BEEF-vdW on rev-vdW-DF2 geometries gives an ordered monolayer of the thiol C18H38S (R-SH → RS* + ½ H2, R = octadecyl) on bare Cu(111) (3.64 molecules per nm², 1 per cell) (remark: not checked against measurements) a work function of the uncoated surface of 4.99 eV.